Q: What does r2SCAN+rVV10 give for CdBiSb (P1)?
A: The Fermi-level density of states is 0.41 per eV per atom.

Task: estimate the r²SCAN result for Zr6RuGe2 (P-62m).
Answer: intraband plasma frequency 3.10 eV, root-mean-square Fermi velocity 2.51 ×10⁵ m/s, electrical resistivity times electron MFP 14.0 ×10⁻¹⁶ Ω m², minimum unscreened plasma frequency 2.62 eV, ω_p,max 3.89 eV and resistivity–mean free path product along the best axis 9.42 ×10⁻¹⁶ Ω m²

Q: What does r²SCAN give for Li4Ca5Pt4 (I4/m)?
A: The spectral width of the hyperbolic regime is 0.00 eV and the average interband ε₂ between 800 and 2500 nm is 34.

Q: What does r²SCAN give for ZnTi2Se4 (Fd-3m)?
A: The unscreened free-electron (Drude) plasma energy is 1.26 eV, the ħω of the lowest plasmon is 18.75 eV, the solar absorptance of an opaque sample is 72 %, the daylight transmittance of a 10 nm film is 52 % and the average interband ε₂ between 800 and 2500 nm is 6.0.

Q: What does r²SCAN give for IrPt4Zn5 (P4/mmm)?
A: The resistivity × MFP, worst axis is 11.2 ×10⁻¹⁶ Ω m².

Task: estimate the r²SCAN result for LaMgIn3 (I-4m2).
Answer: colour parameter L* 81, CIELAB a* -1, CIELAB b* 0.00 and CIELAB chroma 1

Q: What does r2SCAN+rVV10 give for KCuCdS2 (P2/c)?
A: The hole effective mass at 3° from the normal to the bc plane is 0.88 m0, the hole mass along the b-axis is 1.4 m0 and the hole effective mass m_h* at 3° from [001] is 3.0 m0.

Task: estimate the r²SCAN result for Ba3Ga2Sn7 (P2/m).
Answer: 400–700 nm absorption cross section per volume of a sphere in water in the small-particle limit 15 μm²/μm³ and 700–1350 nm absorption cross section per volume of a sphere in water in the small-particle limit 4.5 μm²/μm³

Q: What does r²SCAN give for MoO3 (R3c)?
A: The shear modulus is 25.3 GPa, the modulus of elasticity in tension is 60.8 GPa, the Poisson's ratio (μ) is 0.20, the D_calc is 4.44 g/cc, the modulus of hydrostatic compression is 28.5 GPa and the universal anisotropy index A^U is 3.6.
When MoO3 (orthorhombic, Pnma) is measured, the density is 4.71 g/cm³.

Task: estimate the r2SCAN shifted to the HSE06 gap result for Ca3Ga2O6 (I4/mmm).
Answer: n(0) 1.87, optical permittivity ε_opt 3.48, n(589 nm) 1.90, double refraction at long wavelengths 0.018, birefringence Δn at 589 nm 0.023 and constringence 36

Q: What does r²SCAN give for Mg2InSn (P4/mmm)?
A: The intraband plasma frequency is 8.73 eV, the root-mean-square Fermi velocity is 13.6 ×10⁵ m/s, the electrical resistivity times electron MFP is 9.16 ×10⁻¹⁶ Ω m², the minimum unscreened plasma frequency is 8.07 eV, the ω_p,max is 9.04 eV and the resistivity–mean free path product along the best axis is 8.74 ×10⁻¹⁶ Ω m².

Task: estimate the r²SCAN result for Ta4CuB (P4/mcc).
Answer: bulk modulus B_0 228 GPa